Calculated properties

At the transition-state theory on HSE06-D3(BJ)//r²SCAN+rVV10 level, tricarbonyl(2,3-dimethylbutadiene)ruthenium adsorbed on a full inhibitor layer of acetylacetone (enol) (bound by Hacac + NH2* → C5H7O2* + NH3; 3.4 per nm²) on amorphous Si3N4 with 4.3 NH2 and 4.3 NH per nm² (1.16 nm² cell, gas at 10 Pa) (remark: not checked against measurements; one patch of a glass that a learned potential made; the slab has a lower form; with estimated vibrations) shows a log10 of the equilibrium site occupancy (fraction of sites) by the intact molecule at 250 °C, neglecting reactions of -9.5. At the r2SCAN level, an O atom (bonded to 3 Ga; 3.86 Å from the defect) at interstitial H (charge +1; as a hydroxyl; nearest metals Ga at 2.5 Å, Zn at 2.5 Å, In at 3.0 Å, Ga at 3.4 Å and In at 3.4 Å) in amorphous 1:4:1 indium-gallium-zinc oxide (remark: such values missed their lab check; a learned potential made the glass) shows an oxygen-17 quadrupolar coupling C_Q of 4.89 MHz and an EFG asymmetry parameter η of 0.26. At the r²SCAN+rVV10 level, Pca2₁ ZrO<sub>2</sub> with 6.25% Ce on the cation sites ((111) layer under equibiaxial strain of 0%, one Zr<sub>30</sub>Ce<sub>2</sub>O<sub>64</sub> special quasi-random cell, domain-wall-free polarization reversal through the tetragonal phase) shows a mean anion shift relative to the cation sublattice of 0.558 Å and an effective charge of an anion over its travel of -1.96 e. At the PBEsol level, wurtzite GaN with Mg on 33.3% of the cation sites and Nb on 16.7% of the cation sites (stress-free, one quasi-random Ga24Mg16Nb8N48 cell) (remark: not checked against measurements) shows a piezoelectrically stiffened longitudinal sound velocity along the c axis of 6.57 km/s.